Calculated properties

- alpha-cristobalite SiO₂ (101) surface carrying 4.9 × 10¹⁴ single silanols/cm², band of the bend of CH bonded to two C and Hf (the 4th highest in wavenumber of 5 such; 2 modes per cell) at the reacting site after the step O-Hf(C5H5)(NMe2)(OH)* + H2O → O-Hf(C5H5)(OH)2* + HNMe2 (earlier: HfCp(NMe2)3 binds at O-H and loses NMe2 as HNMe2, then H2O replaces the grafted group's NMe2 with OH, releasing HNMe2), A_cell = 1.6 nm²: rev-vdW-DF2 (remark: such values missed their lab check in r2SCAN+rVV10; the product may have lower forms) intensity-weighted mean harmonic frequency 882 cm^-1